r2SCAN meta-GGA run on AlAgCu2 (P4mm) finished: formation energy = -0.1 eV/atom
DFT (PBEsol) run on Sc₆TaO₁₂ (R3̄, rhombohedral) finished: formation energy = -3.4 eV/atom
TM run on LaAgMg₃In₂ (P4̄m2, tetragonal) finished: formation energy = -0.2 eV/atom
PET-OMAD-S (machine-learned potential) run on MgSr₂Sb₂ (P3̄m1, trigonal) finished: formation energy = -0.7 eV/atom
DFT (PBEsol) run on Hf2Zr2CN (Cmmm) finished: formation energy = -1.0 eV/atom
HSE06 hybrid DFT run on AuCd₅ (P6̄2m, hexagonal) (remark: doubtful: it includes the strain energy of another functional's geometry) finished: formation energy = -0.1 eV/atom
HSE06 hybrid DFT run on SrPt₃P (P4mm, tetragonal) finished: formation energy = -1.0 eV/atom
MACE-MPA-0 (machine-learned potential) run on NaAlPb₂O₆ (R3, rhombohedral) finished: formation energy = -1.6 eV/atom